Simulation summary

Formula; Space group; Case; Method; Result; experiment
Lu4CTe3; Cmmm; -; SevenNet-0 (machine-learned potential); bulk modulus 72 GPa; -
δ-Ni2Al3; -; -; GGA-PBEsol; formation energy -0.63 eV/atom; formation enthalpy = -282.4 kJ/mol (hexagonal, 298 K)
SrInGaO4; Imma; in the unit cell of BaInGaO4; r²SCAN; calculated band gap 2.06 eV; -
Cs2Rb2AuBr2Cl; P2/m; -; HSE; volume 45.4 Å³/atom; -
YIn5AlN7; R3m; -1% (0001) biaxial strain; r²SCAN; "lattice constant a 3.241 Å; lattice constant c 56.07 Å; density 7.697 g/cm³; mean distance to the nearest neighbour 2.283 Å; shortest distance from N to its first shell of neighbours 2.166 Å; longest distance from N to its first shell of neighbours 2.343 Å"; -
Pd5AuC2; C2; -; r²SCAN; density of states within about 0.2 eV of the Fermi level 0.309 states/eV per atom; -
Mn2CrGeS6; R3; uniaxial strain ε = +1.5% along [0001]; HSE; magnetic moment 1.03 μB/atom; -
Nb6Mg3Ag; Amm2; -; r²SCAN; bulk modulus 94 GPa; -